Computed values

1. tungsten carbide (P-6m2), randomly distributed substitutional Ti on W sites, 24% of W sites, equivalent to 11.8 per 100 total lattice sites: DFT (PBEsol) typical distance from Ti to the nearest Ti 2.84 Å, typical distance from Ti to the nearest W 2.80 Å, typical distance from Ti to the nearest C 2.18 Å, typical distance from W to the nearest W 2.81 Å, typical distance from W to the nearest C 2.16 Å, typical distance from C to the nearest C 2.78 Å